ordered Si0.75Ge0.25 (space group Fmm2); GFN1-xTB (tight binding) (remark: doubtful: the gap is so narrow that the bands may be crossed or inverted); calculated electronic band gap: 0.0 eV
HfIrCoIn (space group F-43m), (110) surface, 9.0 Å film; r2SCAN; magnetization M: 0.3 μB per atom
Fe-Co-Ni compound FeCoNi2 (space group P-3m1), (11-20) surface, 3.7 Å film; r2SCAN; surface energy γ: 2.4 J m⁻²
Ti4Rh5Al (space group P4/mmm), (110) surface, 6.2 Å film; PBEsol; WF: 4.4 eV